* SnInBiTe₄, 2D slab, uniaxial strain of +1% parallel to the shortest primitive vector: GGA-PBEsol (remark: doubtful) electron affinity 4.91 eV
* molybdenum diarsenide (C2/m, monoclinic), under biaxial strain of -2% in the (010) plane: HSE calculated energy gap 0.00 eV [expt.: unstrained MoAs2 (C2/m): band gap = 0 eV (a metal, no gap)]